DFT results

| Formula | Functional | Remark | log10 of the reverse rate constant in s⁻¹ at 300 °C, per site at unit coverages |
|---|---|---|---|
| elementary step RhCl(CO)2* + H* → Rh(CO)2* + HCl* on Rh(111) | harmonic transition-state theory on optB88-vdW//rev-vdW-DF2 | the same calculation in rev-vdW-DF2 missed its lab check on barriers; a ligand is bound by another atom than usual; no saddle, and the path may rise further | 11.4 |